Computed values

Compound & Case & Theory & Remark & Transition level ε(1+/1-) measured down from the CBM [eV] & Transition level ε(1+/1-) measured from the VBM [eV] \\
\hline
N on O's site in amorphous InGaZnO4 of low density (4.75 g/cm³) & at an O site originally bonded to In at 2.11 Å, In at 2.14 Å, In at 2.26 Å & DD-PBE0 & a learned potential made the glass; not checked against measurements, and a related check on crystals missed; one site in one model & 1.45 & 2.87 \\